Computed values

formula & space group & method & result \\
\hline
Dy4GaSbS9 & Aea2 & r2SCAN & electrons per atom (filled shells, Dy 5d) 1.8; electrons per atom (filled shells, Ga 4s) 0.9; band centre from the valence band top (filled shells, Ga 4s) -7.53 eV; electrons per atom (filled shells, Ga 4p) 1.7; electrons per atom (filled shells, Sb 5s) 1.8; band centre from the valence band top (filled shells, Sb 5s) -7.96 eV \\
Ba$_{3}$IrIn$_{2}$ & C2/c & r2SCAN & electrons per atom (filled shells, In 5p) 2.8; band centre from the Fermi level (filled shells, In 5p) -1.62 eV \\
Rb$_{2}$CaCdBr$_{6}$ & P2$_{1}$/c & r²SCAN+rVV10 & electrons per atom (filled shells, Rb 4p) 6.0; band centre from the valence band top (filled shells, Rb 4p) -8.78 eV; electrons per atom (filled shells, Cd 4d) 10; band centre from the valence band top (filled shells, Cd 4d) -6.87 eV; electrons per atom (filled shells, Br 4p) 5.7; band centre from the valence band top (filled shells, Br 4p) -0.91 eV \\
Cu3Au4Ga & Cmmm & r2SCAN & electrons per atom (filled shells, Ga 4p) 2.4; band centre from the Fermi level (filled shells, Ga 4p) -3.89 eV \\